Relaxed structures from a DFT study of C on B's site next to C on B's site in BN (F-43m)

They can include metastable forms, forms that only their symmetry keeps from distorting, and reference structures, such as a clean host or a free molecule. Many lattices were held, and may come from another functional. Learned potentials proposed many of the starting structures, and made any amorphous part.

A supercell with the defect (106 B, 2 C and 108 N atoms), relaxed in r2SCAN:
216
Lattice="0 10.8294 0 -10.8294 0 0 0 0 10.8294" pbc="T T T"
B -3.605 0.001 0.001
B -0.001 3.606 0.001
B -9.023 5.419 0.001
B -5.419 9.024 0.001
C -9.385 9.386 0.332
C -10.468 10.469 0.332
N -9.902 0.856 0.94
N -6.331 0.892 0.905
N -2.704 0.902 0.9
N -8.132 2.693 0.905
N -4.516 2.705 0.902
N -0.902 2.703 0.9
N -9.927 4.512 0.905
N -6.319 4.509 0.902
N -2.705 4.516 0.902
N -8.123 6.321 0.9
N -4.509 6.319 0.902
N -0.892 6.331 0.905
N -6.321 8.122 0.9
N -2.693 8.132 0.905
N -9.951 8.168 0.939
N -4.512 9.927 0.905
N -0.856 9.903 0.94
N -8.168 9.952 0.94
B -1.802 0.027 1.803
B -7.217 1.808 1.809
B -3.608 1.805 1.799
B -0.027 1.803 1.803
B -9.029 3.609 1.803
B -5.415 3.61 1.802
B -1.804 3.608 1.799
B -10.825 5.416 1.803
B -7.22 5.416 1.799
B -3.609 5.415 1.802
B -8.997 7.222 1.803
B -5.416 7.22 1.799
B -1.807 7.217 1.809
B -7.222 8.998 1.803
B -3.608 9.029 1.803
B -5.416 10.825 1.803
B -8.987 0.038 1.917
B -0.038 8.987 1.918
N -4.515 0.901 2.705
N -0.904 0.904 2.713
N -9.929 2.697 2.702
N -6.318 2.706 2.706
N -2.708 2.708 2.706
N -8.124 4.51 2.705
N -4.512 4.512 2.704
N -0.901 4.515 2.705
N -9.925 6.328 2.702
N -6.316 6.316 2.706
N -2.706 6.318 2.706
N -8.121 8.121 2.713
N -4.51 8.123 2.705
N -6.328 9.925 2.702
N -2.697 9.929 2.702
N -8.107 0.918 2.751
N -0.918 8.107 2.75
N -9.927 9.927 2.765
B -3.61 0.003 3.608
B -0.006 0.006 3.642
B -9.026 1.817 3.631
B -5.413 1.805 3.609
B -1.811 1.811 3.614
B -7.22 3.611 3.609
B -3.611 3.611 3.607
B -0.003 3.61 3.608
B -9.021 5.415 3.608
B -5.414 5.414 3.607
B -1.804 5.414 3.609
B -10.827 7.208 3.631
B -7.214 7.214 3.614
B -3.611 7.22 3.609
B -9.018 9.019 3.642
B -5.414 9.022 3.608
B -1.817 9.027 3.631
B -7.207 10.827 3.631
N -9.929 0.909 4.526
N -6.313 0.901 4.517
N -2.709 0.904 4.513
N -8.124 2.711 4.517
N -4.514 2.708 4.509
N -0.904 2.709 4.513
N -9.927 4.512 4.508
N -6.317 4.511 4.509
N -2.708 4.514 4.509
N -8.12 6.315 4.513
N -4.511 6.317 4.509
N -0.901 6.313 4.517
N -9.925 8.116 4.526
N -6.315 8.12 4.513
N -2.711 8.124 4.517
N -8.116 9.924 4.526
N -4.512 9.927 4.508
N -0.909 9.929 4.526
B -9.024 0.001 5.426
B -5.413 0 5.418
B -1.81 0.004 5.425
B -7.219 1.805 5.419
B -3.613 1.807 5.415
B -0.004 1.81 5.425
B -9.024 3.612 5.418
B -5.415 3.61 5.413
B -1.807 3.613 5.415
B -7.217 5.411 5.415
B -3.609 5.415 5.413
B 0 5.413 5.418
B -9.021 7.215 5.425
B -5.411 7.217 5.415
B -1.805 7.22 5.419
B -7.215 9.021 5.425
B -3.611 9.025 5.418
B 0 9.024 5.426
N -8.122 0.902 6.322
N -4.517 0.902 6.313
N -0.906 0.906 6.322
N -9.929 2.71 6.32
N -6.319 2.706 6.315
N -2.712 2.712 6.311
N -8.122 4.507 6.313
N -4.512 4.512 6.312
N -0.902 4.517 6.313
N -9.925 6.314 6.32
N -6.313 6.313 6.311
N -2.706 6.319 6.315
N -8.119 8.119 6.322
N -4.507 8.122 6.313
N -0.902 8.122 6.322
N -9.927 9.927 6.319
N -6.314 9.925 6.32
N -2.71 9.929 6.32
B -3.614 0.006 7.222
B -0.001 0.001 7.225
B -9.029 1.807 7.224
B -5.416 1.805 7.218
B -1.812 1.812 7.222
B -7.219 3.609 7.218
B -3.611 3.612 7.217
B -0.006 3.615 7.222
B -9.018 5.41 7.222
B -5.413 5.413 7.217
B -1.805 5.416 7.218
B -10.824 7.218 7.224
B -7.212 7.212 7.222
B -3.609 7.22 7.218
B -9.023 9.023 7.225
B -5.41 9.018 7.222
B -1.806 9.03 7.224
B -7.218 10.824 7.224
N -9.932 0.9 8.126
N -6.319 0.901 8.124
N -2.728 0.908 8.105
N -8.124 2.706 8.124
N -4.518 2.709 8.118
N -0.908 2.728 8.105
N -9.927 4.512 8.126
N -6.315 4.506 8.118
N -2.709 4.518 8.118
N -8.117 6.296 8.105
N -4.506 6.315 8.118
N -0.901 6.319 8.124
N -9.923 8.125 8.126
N -6.296 8.117 8.105
N -2.706 8.124 8.124
N -8.125 9.922 8.126
N -4.512 9.927 8.126
N -0.9 9.931 8.126
B -9.005 0.019 9
B -1.793 0.045 9.041
B -7.216 1.808 9.019
B -3.612 1.811 9.02
B -0.044 1.793 9.041
B -9.029 3.607 9.028
B -5.414 3.611 9.02
B -1.81 3.613 9.02
B -10.824 5.417 9.028
B -7.214 5.412 9.02
B -3.61 5.414 9.02
B -8.98 7.232 9.041
B -5.412 7.214 9.02
B -1.808 7.216 9.019
B -7.231 8.98 9.041
B -3.607 9.03 9.028
B -0.019 9.006 9
B -5.417 10.825 9.028
N -8.127 0.897 9.924
N -4.515 0.901 9.929
N -0.976 0.976 9.862
N -9.933 2.7 9.934
N -6.32 2.704 9.927
N -2.728 2.728 9.923
N -8.123 4.51 9.929
N -4.512 4.512 9.925
N -0.901 4.515 9.929
N -9.921 6.325 9.934
N -6.296 6.296 9.923
N -2.704 6.32 9.927
N -8.049 8.048 9.862
N -4.51 8.123 9.929
N -0.897 8.127 9.924
N -9.927 9.927 9.905
N -6.325 9.921 9.934
N -2.7 9.933 9.934
B -9.03 1.8 10.814
B -5.415 1.802 10.826
B -1.796 1.796 10.787
B -7.222 3.609 10.826
B -3.612 3.612 10.82
B -5.412 5.412 10.82
B -1.802 5.416 10.826
B -10.824 7.224 10.814
B -7.229 7.229 10.787
B -3.609 7.223 10.826
B -1.8 9.03 10.814
B -7.224 10.824 10.814
